When aminated monoclinic HfO2(001), with 3.8 bridging NH2 and 3.8 bridging OH per nm², after adsorbing 7.6 HF per nm² (1.05 nm² cell) is calculated with r2SCAN+rVV10 (remark: a rebuilt layer, which a real surface needn't reach; the starting surface has a lower form), the mean Bader charge of added H bonded to 1 N is 0.46 e and the d_H-N (avg.), added H bound to 1 N is 1.042 Å. We ran r2SCAN+rVV10 on mixed Cl/F-terminated Si(111), made from the one-Cl-per-top-Si-atom surface by replacing 0.9 Cl per nm² with F (in-plane supercell area: 1.15 nm2) and found that its mean Bader charge of added F bonded to 1 Si is -0.87 e and its d_F-Si (avg.), added F bound to 1 Si is 1.604 Å. We ran r2SCAN+rVV10 on an otherwise bare In2O3(111) slab in the bixbyite structure carrying 1.7 adsorbed HBr per nm² (in-plane supercell area: 1.78 nm2) and found that its mean Bader charge of added H bonded to 1 O is 0.58 e and its d_H-O (avg.), added H bound to 1 O is 0.964 Å.